Calculated properties

Crystal & Symmetry & System & Theory & Remark & Result & expt. \\
\hline
TiLaGe2(001) surface & #63 & 10.4 Å thin film & LDA & - & vacuum work function 3.61 eV & - \\
ordered Mg0.5Cd0.5S & #156 & arsenic-on-sulfur substitution (As(S)) (next to 3 Cd and 1 Mg), 1 out of 18 & r2SCAN0 & doubtful & theoretical largest spacing between adjacent energy levels near the Fermi level 1.640 eV & - \\
InAlB2P4 & R3m & neutral P vacancy (next to 1 Al and 3 B), 32-atom cell & LDA & - & DOS near EF (about ±0.4 eV) 0.135 states/eV per atom & - \\
titanium & #191 & - & LDA & - & cell length a 4.452 angstrom; cell length c 2.771 angstrom; ρ 5.014 g/cc; mean NN distance 2.637 angstrom; minimum interatomic distance 2.570 angstrom & a = 4.625, c = 2.813 Å (ω, hexagonal, 298 K); Ti (phase not stated): density = 4.51 g/cm³ (one of several solid forms) \\
W4Ti(100) surface & #12 & 19.2 Å thin film & PBEsol & - & E_surf 3.70 J/m2 & - \\
WTaTe3S & - & two-dimensional crystal & PBEsol & - & DOS near EF (about ±0.4 eV) 0.568 states/eV per atom; mixing enthalpy ΔH_mix with respect to TaWS4 and TaWTe4 in the same 2D structure 23.50 meV per atom & - \\
PbSiCS & #160 & two-dimensional crystal, layer count 1 & PBEsol+D3 & - & direction-averaged hole mass mh (harmonic mean) 0.426 m₀ & - \\
ordered Ga0.5Al0.5As(11-20) surface & #156 & 4.0 Å thin film & PBE & - & ionization potential (IP) 5.66 eV & - \\
nickel monogermanide & - & (001)-cut slab, ca. 9 Å thick & PBE & doubtful & DOS near EF (about ±0.2 eV) 0.490 states/eV per atom & - \\
CoMoSi(001) surface & #62 & 10.4 Å thin film & PBEsol & doubtful: it includes the strain energy of another functional's geometry & E_surf 3.20 J/m2 & - \\
fluorite-type nickel disilicide & - & cobalt-on-nickel substitution (Co(Ni)), 1 out of 8 & LDA & - & substitution energy -0.81 eV & - \\
HfN & P63/mmc & (10-10) surface, 10.9 Å film & PBEsol & - & DOS near EF (about ±0.2 eV) 0.369 states/eV per atom & - \\
Al2CuAg2(010) surface & #71 & 3.9 Å thin film & EAM (force field) & - & E_surf 1.17 J/m2 & - \\
PdNi & - & (110) film, about 9 Å thick ({100} on the underlying cubic axes), with Pt for the outermost Pd & PBEsol & - & net spin moment 0.56 Bohr magnetons per atom & - \\
Te2GeO6 & #14 & phosphorus-on-oxygen substitution (P(O)) (site 2 of 3), 1 out of 24 & PBEsol & - & theoretical largest spacing between adjacent energy levels near the Fermi level 1.471 eV; theoretical electronic gap between occupied and empty levels 0.878 eV & - \\
AlAu2 & - & (001)-cut slab, ca. 9 Å thick & r2SCAN+SOC & - & DOS near EF (about ±0.2 eV) 0.328 states/eV per atom & - \\
In3SbBi2 & P3m1 & neutral Bi vacancy (site 1 of 2), 24-atom cell, from the pure elements & PBEsol & - & formation enthalpy 1.72 eV & - \\
InZn5 & #155 & aluminum-on-zinc substitution (Al(Zn)) (9-fold site), 1 out of 20 & PBE & doubtful & substitution energy 0.30 eV & - \\
ordered In0.4Ga0.4Al0.2As0.6P0.4 & #8 & - & PBEsol & - & mean atomic volume 23.7 Å3/atom & - \\
ordered AlAs0.5Sb0.5(11-20) surface & #160 & 8.5 Å thin film & HSE06@PBE & - & electron affinity 3.87 eV & - \\
L12 Pd3Ni & - & - & MEAM (force field) & - & mean atomic volume 14.0 Å3/atom & - \\
TiSnBa2O6 & #225 & - & mBJ & - & average electron effective mass 0.46 m₀ & - \\
InGaSe2 & Pm & - & LDA & doubtful: it includes the strain energy of another functional's geometry & formation energy -0.50 eV/atom & - \\
ordered In0.75Ga0.25N & #156 & neutral gallium self-interstitial (Ga(i)), supercell size: 32 atoms, reference: pure elements & PBEsol & doubtful: it includes the strain energy of another functional's geometry & formation enthalpy 4.03 eV & - \\